* cubic InP [No. 216], gallium-for-phosphorus substitution, net spin 0 μB at charge +4 and 1 μB at charge +3, in a metastable form at charge +3: HISS (remark: it has rearranged away from the named sites; one charge is never the lowest (negative U); such values missed their lab check) reorganization energy in charge state +4, from the optimized geometry of charge state +3 0.41 eV, dimensionless Huang–Rhys coupling constant S for the defect relaxing in charge state +4 from its charge +3 geometry 34, effective phonon frequency ħΩ for charge state +4 in the +4/+3 configuration coordinate diagram 12 meV, reorganization energy in charge state +3, from the optimized geometry of charge state +4 0.21 eV, dimensionless Huang–Rhys coupling constant S for the defect relaxing in charge state +3 from its charge +4 geometry 17, effective phonon frequency ħΩ for charge state +3 in the +4/+3 configuration coordinate diagram 11 meV
* interstitial oxygen just below the silicon-terminated (111) surface of C54-phase TiSi2, axes a < b < c, the most weakly bound atom of an adsorbed layer of 10.3 O atoms/nm² (7 per cell), with the others left on the surface, most stable site up to 2.15 Å deep: rev-vdW-DF2 (remark: this method missed its lab check on pure metals; the clean surface is partly reconstructed; metastable, as a structure with another adatom moved lies lower; reference state: metastable, as a structure with one of the layer's atoms under the surface lies lower) energy relative to adsorbed O 0.57 eV
* PH2* → PH* + H* on Rh(111): r2SCAN+rVV10//rev-vdW-DF2 (remark: not checked against measurements; the slab's lower magnetic state isn't used) reaction energy E_rxn, non-interacting separate adsorbates -0.81 eV
* an isolated pair of neutral Ge and Sn atoms, lowest electronic state found, the interaction energy over the bare nuclei's repulsion: scalar-relativistic r2SCAN (remark: not checked against measurements) screening function at an interatomic distance of 0.7 Å 0.0232, screening function at an interatomic distance of 0.8 Å 0.0163, screening function at an interatomic distance of 0.9 Å 0.0112, screening function at an interatomic distance of 1 Å 0.00757, screening function at an interatomic distance of 1.1 Å 0.00515, screening function at an interatomic distance of 1.2 Å 0.00353